First-principles data

At the r²SCAN level, IrAs3O9 (P-1) shows a 2p-projected electron count per O site in the occupied bands of 4.7 and an occupied O 2p band center relative to the valence band maximum of -4.98 eV. At the r²SCAN level, V4AuGa (Cmmm) shows a 4p-projected electron count per Ga site in the occupied bands of 2.7 and an occupied Ga 4p band center relative to the Fermi level of -3.01 eV. At the r²SCAN level, CrNpOSe2 (C2/m) shows a 2p-projected electron count per O site in the occupied bands of 4.8, an occupied O 2p band center relative to the Fermi level of -4.99 eV, a 4p-projected electron count per Se site in the occupied bands of 4.5 and an occupied Se 4p band center relative to the Fermi level of -3.46 eV. At the r²SCAN level, KCa$_2$TcN$_4$ (Pmn2$_1$, No. 31) shows a 3p-projected electron count per K site in the occupied bands of 6.0, an occupied K 3p band center relative to the valence band maximum of -13.03 eV, a 4d-projected electron count per Tc site in the occupied bands of 4.5, an occupied Tc 4d band center relative to the valence band maximum of -3.82 eV, a 2p-projected electron count per N site in the occupied bands of 4.3 and an occupied N 2p band center relative to the valence band maximum of -1.65 eV. At the r2SCAN+rVV10 level, AcUZrS6 (P-31c) shows a 6d-projected electron count per Ac site in the occupied bands of 1.6, a 5f-projected electron count per Ac site in the occupied bands of 0.5, an occupied Ac 5f band center relative to the valence band maximum of -2.91 eV, a 6d-projected electron count per U site in the occupied bands of 2.6, a 5f-projected electron count per U site in the occupied bands of 2.8 and an occupied U 5f band center relative to the valence band maximum of -0.91 eV. According to r²SCAN, CsReOF6 (P21/c) has a 5p-projected electron count per Cs site in the occupied bands of 6.0, an occupied Cs 5p band center relative to the valence band maximum of -4.04 eV, a 5d-projected electron count per Re site in the occupied bands of 3.5, an occupied Re 5d band center relative to the valence band maximum of -5.00 eV, a 2p-projected electron count per O site in the occupied bands of 4.4 and an occupied O 2p band center relative to the valence band maximum of -2.32 eV. At the r²SCAN level, Zr2Ti4Zn3N3 (C2/c) shows a 2p-projected electron count per N site in the occupied bands of 4.1 and an occupied N 2p band center relative to the Fermi level of -5.37 eV. At the r²SCAN level, Ca$_2$Pd$_4$Sn$_3$As (P-4m2, No. 115) shows a 4s-projected electron count per As site in the occupied bands of 1.8, an occupied As 4s band center relative to the Fermi level of -11.12 eV, a 4p-projected electron count per As site in the occupied bands of 3.7 and an occupied As 4p band center relative to the Fermi level of -3.50 eV. At the r²SCAN level, SrC2O4·H2O (P-1) shows a 1s-projected electron count per H site in the occupied bands of 0.4, an occupied H 1s band center relative to the valence band maximum of -6.81 eV, a 2p-projected electron count per C site in the occupied bands of 1.8, an occupied C 2p band center relative to the valence band maximum of -6.00 eV, a 2p-projected electron count per O site in the occupied bands of 4.8 and an occupied O 2p band center relative to the valence band maximum of -3.05 eV. At the r2SCAN+rVV10 level, C5H4N2O3S2 (P-1) shows a 2p-projected electron count per C site in the occupied bands of 2.2, an occupied C 2p band center relative to the valence band maximum of -6.14 eV, a 1s-projected electron count per H site in the occupied bands of 0.5, an occupied H 1s band center relative to the valence band maximum of -8.13 eV, a 2p-projected electron count per O site in the occupied bands of 4.6 and an occupied O 2p band center relative to the valence band maximum of -3.56 eV. According to r²SCAN, PdCrS2 (P63/mmc) has a 4d-projected electron count per Pd site in the occupied bands of 9.2, an occupied Pd 4d band center relative to the Fermi level of -2.26 eV, a 3d-projected electron count per Cr site in the occupied bands of 5.0, an occupied Cr 3d band center relative to the Fermi level of -2.96 eV, a 3p-projected electron count per S site in the occupied bands of 4.4 and an occupied S 3p band center relative to the Fermi level of -4.55 eV. According to r²SCAN, RuIrTe$_4$ (P2/m, No. 10) has a 4d-projected electron count per Ru site in the occupied bands of 7.4, an occupied Ru 4d band center relative to the Fermi level of -2.91 eV, a 5d-projected electron count per Ir site in the occupied bands of 8.0, an occupied Ir 5d band center relative to the Fermi level of -3.73 eV, a 5s-projected electron count per Te site in the occupied bands of 1.8 and an occupied Te 5s band center relative to the Fermi level of -12.75 eV. At the r²SCAN level, Cu2SbSe4 (P-42m) shows a 3d-projected electron count per Cu site in the occupied bands of 9.6, an occupied Cu 3d band center relative to the Fermi level of -2.26 eV, a 5s-projected electron count per Sb site in the occupied bands of 1.5, an occupied Sb 5s band center relative to the Fermi level of -10.42 eV, a 5p-projected electron count per Sb site in the occupied bands of 2.6 and a 4p-projected electron count per Se site in the occupied bands of 4.6. According to r²SCAN, LaRhCuGaSn (P4/nmm, No. 129) has a 5s-projected electron count per Sn site in the occupied bands of 1.3, an occupied Sn 5s band center relative to the Fermi level of -7.89 eV, a 5p-projected electron count per Sn site in the occupied bands of 2.6 and an occupied Sn 5p band center relative to the Fermi level of -3.19 eV. According to r²SCAN, Ca$_2$PtCu$_3$Ga$_4$ (P-4m2, No. 115) has a 5d-projected electron count per Pt site in the occupied bands of 9.0, an occupied Pt 5d band center relative to the Fermi level of -3.67 eV, a 3d-projected electron count per Cu site in the occupied bands of 9.7, an occupied Cu 3d band center relative to the Fermi level of -3.33 eV, a 4s-projected electron count per Ga site in the occupied bands of 1.4 and an occupied Ga 4s band center relative to the Fermi level of -6.47 eV. At the r²SCAN level, Sc$_4$P$_3$ (R-3m, No. 166) shows a 3d-projected electron count per Sc site in the occupied bands of 1.8, an occupied Sc 3d band center relative to the Fermi level of -2.49 eV, a 3p-projected electron count per P site in the occupied bands of 4.1 and an occupied P 3p band center relative to the Fermi level of -3.22 eV.